DFT results

| formula | symmetry | system | method | result |
|---|---|---|---|---|
| BaMg2AgGe | I4mm | Sn substituting for Ge, 1 in 5 | DFT-PBEsol | substitutional energy 0.02 eV |
| (112̄0) ordered Mg₀.₄Cd₀.₆S surface | R3̄m | 5.6 Å film | DFT-PBEsol | E_surf 0.94 J m-2 |
| K2NaYCl6 | R-3 | - | DFT (LDA) | theoretical band gap 5.07 eV |
| IrCo₈ | I4/mmm | - | DFT-PBEsol | volume per atom 10.9 Å3/atom |